Simulation summary

MgIn2Hf3Ir6 (Immm)
functional: DFT (PBEsol)
atomic volume: 16.4 Å³ per atom

Mg$_{2}$Ge$_{2}$P$_{3}$Bi (C2, no. 5)
functional: r2SCAN+SOC
atomic volume: 24.5 Å³ per atom

PdRh2 (P-3m1)
functional: DFT (r2SCAN)
density ρ: 12.25 g/cm^3
average distance from each atom to its closest neighbor: 2.667 Å
a: 2.711 Å
lattice parameter c: 6.650 Å
average nearest-neighbor distance at the 12-coordinate Pd site: 2.730 Å

Ga$_{3}$AlMg$_{4}$As$_{4}$O$_{4}$ (P1, no. 1)
functional: hybrid DFT (HSE06)
ΔE$_{f}$: -1.39 eV per atom

ordered Mo$_{0.75}$W$_{0.25}$Ge$_{2}$ (Immm, no. 71)
functional: DFT (r2SCAN)
average nearest-neighbor distance around Mo (CN = 10): 2.710 Å

Zr$_{2}$HfSe$_{5}$S (Cm, no. 8)
functional: r2SCAN+D3(BJ)
ΔE$_{f}$: -1.62 eV per atom

solid hydrogen peroxide (HO) (P4$_{1}$2$_{1}$2, no. 92), +0.8% biaxial strain in the (110) plane
functional: HSE06+D3
a: 4.035 Å
lattice parameter c: 7.684 Å
density ρ: 1.806 g/cm^3
average distance from each atom to its closest neighbor: 0.992 Å
shortest H–neighbor distance in the first coordination shell: 0.992 Å
longest H–neighbour distance in the first coordination sphere: 0.992 Å
experimental value: unstrained HO (P41212): a = 4.004, c = 7.832 Å (single crystal, 110 K, neutron diffraction); unstrained HO (solid, P41212): density 1.71 g/cm³ (solid, given as specific gravity)

InSb3P2As2 (Cm)
functional: DFT (PBEsol)
density ρ: 5.457 g/cm^3
average distance from each atom to its closest neighbor: 2.615 Å
a: 16.34 Å
lattice parameter b: 3.959 Å
lattice parameter c: 6.641 Å
lattice angle β of the conventional cell: 101.5 deg